Computed values

compound	symmetry	system	method	remark	result
N1 Nb1	P-6m2, no. 187	Li impurity, element-rich limits at μi = μi(pure element) or where a vacancy formation energy reaches zero, other compounds neglected	RPBE on r2SCAN geometries	the same calculation in r2SCAN missed its lab check	Q (V_Nb mechanism, equilibrium, Nb-rich, from the most stable site) 4.50 eV; activation energy for Nb-vacancy-mediated diffusion at equilibrium under N-rich conditions, referenced to the most stable site 2.59 eV
Nb4N3	I4/mmm	dissolved Fe, rich limits set by the pure elements or spontaneous vacancies, ignoring other compounds	optB86b-vdW on r2SCAN geometries	the same calculation in r2SCAN missed its lab check	Q (V_Nb mechanism, equilibrium, Nb-rich, from the most stable site) 5.12 eV; activation energy for Nb-vacancy-mediated diffusion at equilibrium under N-rich conditions, referenced to the most stable site 3.11 eV
Nb1 Si2	P6_222, no. 180	Co impurity, element-rich limits at μi = μi(pure element) or where a vacancy formation energy reaches zero, other compounds neglected	PBEsol on r2SCAN geometries	the same calculation in r2SCAN missed its lab check; this route is in doubt	Q (V_Nb mechanism, equilibrium, Nb-rich, from the most stable site) 9.72 eV; activation energy for Nb-vacancy-mediated diffusion at equilibrium under Si-rich conditions, referenced to the most stable site 6.32 eV
Nb2N	P-31m	dissolved Bi, rich limits set by the pure elements or spontaneous vacancies, ignoring other compounds	PBEsol on r2SCAN geometries	the same calculation in r2SCAN missed its lab check; this route is in doubt	Q (V_Nb mechanism, equilibrium, Nb-rich, from the most stable site) 5.82 eV; activation energy for Nb-vacancy-mediated diffusion at equilibrium under N-rich conditions, referenced to the most stable site 4.21 eV